DFT results

With DFT (PBEsol), we obtain for Sc-site Ti in orthorhombic CuScSTe in Pmm2 (1 in every 8 substituted) (remark: doubtful: the moment doesn't fit the electron count, so bands are partly filled on this k-mesh) a M$_{tot}$ per cell of 0.787 μB and a maximum site-projected spin moment of 0.457 μB.
Calculations on Pb-site Sb in triclinic TiPbO$_{3}$ in P$\bar{1}$ (1 in every 8 substituted) with DFT (PBEsol) (remark: doubtful) yield a M$_{tot}$ per cell of 0.333 μB and a maximum site-projected spin moment of 0.062 μB.
Calculations on Br-site Se in monoclinic VBrCl in Cm (1 in every 12 substituted) with PBE+D3(BJ) yield a M$_{tot}$ per cell of 1 μB and a maximum site-projected spin moment of 2.339 μB.
Calculations on Se-site As (site 4 of 7) in trigonal ordered GaSe$_{0.875}$S$_{0.125}$ in P3m1 (x_As = 14.3%) with vdW-DF-cx (remark: doubtful) yield a M$_{tot}$ per cell of 0.097 μB and a maximum site-projected spin moment of 0.020 μB.
Calculations on a neutral B interstitial in CsRbB2C14 in Cm (36-atom cell) with PW91 yield a M$_{tot}$ per cell of 1 μB and a maximum site-projected spin moment of 0.159 μB.
With DFT (PBE), we obtain for a neutral Mg monovacancy (site 1 of 2) in kotoite (Mg$_{3}$B$_{2}$O$_{6}$) (supercell of 44 atoms) a M$_{tot}$ per cell of 2 μB and a maximum site-projected spin moment of 0.233 μB.
With r2SCAN+D3(BJ)-ATM, we obtain for neutral interstitial Hf in trigonal Hf$_{2}$ThO$_{6}$ in P$\bar{3}$1m (supercell of 27 atoms) a M$_{tot}$ per cell of 2 μB and a maximum site-projected spin moment of 0.351 μB.
Calculations on Fe substituting for Si (site 1 of 2) in HfSiO4 in P21 (1 in 4) with DFT (PBEsol) yield a M$_{tot}$ per cell of 4 μB and a maximum site-projected spin moment of 2.673 μB.
With DFT (PBEsol), we obtain for In substituting for W in a sheet of WSeTe (1 in 12) (remark: doubtful) a M$_{tot}$ per cell of 0.988 μB.
Calculations on C substituting for N (site 1 of 4) in GeSi2N4 in P21/m (12.5% C) with DFT (LDA) (remark: doubtful) yield a M$_{tot}$ per cell of 0.111 μB and a maximum site-projected spin moment of 0.047 μB.
With DFT (LDA), we obtain for a neutral Pt-on-Ni antisite defect (next to 2 Co, 2 Mn, 2 Ni and 6 Pt) in tetragonal Ni$_{3}$Pt$_{3}$CoMn in P$\bar{4}$m2 (supercell of 32 atoms) (remark: doubtful) a M$_{tot}$ per cell of 1.449 μB.
Calculations on neutral interstitial Sb in trigonal Al$_{5}$GaSb$_{6}$ in P3m1 (supercell of 36 atoms) with DFT (PBE) (remark: doubtful) yield a M$_{tot}$ per cell of 0.334 μB and a maximum site-projected spin moment of 0.042 μB.
Calculations on N-site C (next to 3 Al and 1 In) in trigonal Al$_{2}$GaIn$_{3}$N$_{6}$ in P3m1 (1 in every 18 substituted) with DFT (PBE) (remark: doubtful: the moment doesn't fit the electron count, so bands are partly filled on this k-mesh) yield a M$_{tot}$ per cell of 0.726 μB and a maximum site-projected spin moment of 0.094 μB.
With DFT (r2SCAN), we obtain for Hf-site In in tetragonal ZrHfBa$_{2}$O$_{6}$ in P4/mmm (1 in every 4 substituted) (remark: doubtful: the moment doesn't fit the electron count, so bands are partly filled on this k-mesh) a M$_{tot}$ per cell of 0.740 μB and a maximum site-projected spin moment of 0.041 μB.
With revPBE+D3(BJ), we obtain for a neutral Al-on-As antisite defect in zinc-blende AlAs in F$\bar{4}$3m (supercell of 32 atoms) a M$_{tot}$ per cell of 1.998 μB and a maximum site-projected spin moment of 0.183 μB.
Calculations on Te-site As in a sheet of Y$_{2}$Te$_{2}$Se (1 in every 14 substituted) with r2SCAN+D3(BJ)-ATM (remark: doubtful: the moment doesn't fit the electron count, so bands are partly filled on this k-mesh) yield a M$_{tot}$ per cell of 0.556 μB and a maximum site-projected spin moment of 0.116 μB.